First-principles data

r2SCAN predicts that an O atom (bonded to 3 In and 1 Zn; to 2 In and 1 Zn without the defect; 3.29 Å from the defect) at an O vacancy holding one H (charge -1; as H on metal; the missing O was bonded to 2 In and 1 Zn; nearest metals In at 1.9 Å, Zn at 2.2 Å, In at 2.2 Å, Ga at 3.3 Å and Ga at 3.6 Å) in amorphous InGaZnO4 (remark: such values missed their lab check; a learned potential made the glass; it may ionize in a larger cell; metals trap two of the electrons, and in HSE06 such forms are almost never as stable as charge +1; includes a lasting rearrangement of the glass) has a ¹⁷O C_Q of 1.91 MHz and an EFG asymmetry parameter η of 0.54.